Calculated properties

compound & system & theory & remark & base-10 logarithm of the reaction rate in s⁻¹ per unoccupied site, starting from the gaseous reactant at 1 Torr and 25 °C & base-10 logarithm of the reaction rate in s⁻¹ per unoccupied site, starting from the gaseous reactant at 1 Torr and 250 °C & base-10 logarithm of the reaction rate in s⁻¹ per unoccupied site, starting from the gaseous reactant at 1 Torr and 600 °C & log10 of the rate constant in s⁻¹ for reaction from the adsorbed state at 25 °C & log10 of the rate constant in s⁻¹ for reaction from the adsorbed state at 250 °C & log10 of the rate constant in s⁻¹ for reaction from the adsorbed state at 600 °C \\
\hline
α-cristobalite SiO$_{2}$(101) slab terminated by 4.9 single Si–OH groups per nm² of surface & etch step (*O)3SiF + H2O(g) → (*O)2SiF(OH) + *OH (H2O breaking the Si-O back bond; biaxially strained by -2%), 1.57 nm² surface cell & transition-state theory on HSE06-D3(BJ)//r2SCAN+rVV10 with a CCSD(T) cluster correction & r2SCAN+rVV10 missed its lab check on barriers; a higher saddle may lie on the way & -21.0 & -11.2 & -5.9 & -20.7 & -6.8 & 0.6 \\